Calculated properties

Task: estimate the PBE+U result for rhombohedral Gd₃Cu₂Ga₇ (space group R3̄m, No. 166).
Answer: volume 18.6 Å³/atom